Simulation summary

Within r2SCAN meta-GGA, Cd2VO4 in C2/m, No. 12 is found to have a magnetic moment of 0.14 μ_B/atom.